Calculated properties

With DFT-r2SCAN, we obtain for an unsupported (0001) film with a thickness of 1.11 nm, made of molybdenum phosphide (MoP) (P-6m2, no. 187) (7 atomic layers, both faces Mo-terminated, with 5.5 F atoms/nm² adsorbed in an ordered layer on the top face, 300 K, current along [11-20]) (remark: not checked against measurements; magnetic here, unlike the bulk, perhaps spuriously; functionals differ widely on its moments) a ballistic Landauer conductance per width of 6.51 G₀/nm, an area-normalized ballistic conductance of 0.453 ×10¹⁵ S/m², a ballistic conductance per unit area relative to bulk of 0.756, a bulk-normalized conductivity (CRTA, same τ as bulk) of 0.328, a relative contribution of the majority spin channel to the total ballistic conductance of 52 % and a G_bal/G_bal,clean along the same crystal direction of 0.803.
With scalar-relativistic r2SCAN, we obtain for an isolated neutral Ne–Zr atom pair (lowest electronic state found, spin-unrestricted) a mean-square total spin ⟨S²⟩ at a distance of 1.8 Å of 2.51, a mean-square total spin ⟨S²⟩ at a distance of 2 Å of 6.00, a mean-square total spin ⟨S²⟩ at a distance of 2.2 Å of 6.00, a mean-square total spin ⟨S²⟩ at a distance of 2.4 Å of 6.00, a mean-square total spin ⟨S²⟩ at a distance of 2.6 Å of 6.00 and a mean-square total spin ⟨S²⟩ at a distance of 2.8 Å of 6.00.
Calculations on thermal atomic layer deposition of rhodium on the Rh(211) surface with [Rh(C2H4)2(acac)] followed by O2 and then H2 (doses: 10 Pa for 2 s then 100 Pa for 10 s then 100 Pa for 10 s, with 5 s purges, acac: acetylacetonate) with a mean-field microkinetic model on r2SCAN+rVV10//rev-vdW-DF2 (worse than guessing on published processes) (remark: this model missed its lab check; every site acts as a step edge in the model; the model has no sink for the precursor's carbon, so any that stays limits growth; saturation is unsure, as dense layers rebuild the surface; the slab's lower magnetic state isn't used; no growth of Rh; that may be false, as this functional puts deposition too far uphill; not yet steady) yield a net Rh GPC at 100 °C of 0.14 atoms/nm².
With ωB97M-V//ωB97X-D3(BJ), we obtain for the reaction HCNH⁺(g) → NH(g) + CH⁺(g) (parent molecule: iminomethyl radical) (remark: not checked against measurements) a dissociation energy (T = 0 K) of 10.61 eV.